Calculations on C3H4KN7O in P21, No. 4 with r2SCAN+rVV10 yield a nearest neighbours (O–H) of 0.98 Å, a nearest neighbours (N–H) of 1.05 Å, a nearest neighbours (C–H) of 1.08 Å, a nearest neighbours (N–N) of 1.31 Å, a nearest neighbours (C–N) of 1.33 Å and a nearest neighbours (K–O) of 2.67 Å.